Simulation summary

PBEsol predicts that ordered Cd₀.₈₇₅Mg₀.₁₂₅S₀.₇₅Se₀.₂₅ (P3m1, No. 156) has a formation energy from the elements of -0.7 eV/atom.